| formula | symmetry | case | method | remark | result | lab value |
|---|---|---|---|---|---|---|
| chalcopyrite copper indium diselenide | - | - | DFT (r2SCAN) | - | a 5.804 Å; lattice parameter c 11.67 Å; ρ_calc 5.681 g/cm3; average nearest-neighbor distance ⟨dNN⟩ 2.472 Å; smallest separation between any copper atom and another atom 2.423 Å | a = 5.751, c = 11.552 Å (tetragonal), density 5.77 g/cm³ (chalcopyrite) |
| InGa2Zn | P4/mmm | cell parameters taken from InGa2Sn | DFT (r2SCAN) | - | density of states within about 0.2 eV of the Fermi energy 0.454 states/eV per atom | - |
| In5SnSb3Te | P1 | -3.6% uniaxial strain along [010] | DFT-PBEsol | without LO-TO splitting | top zone-centre optical mode 190 cm-1 | - |
| Hg3NBr3 | Pm | - | AM05 | - | me* 0.14 m_0 | - |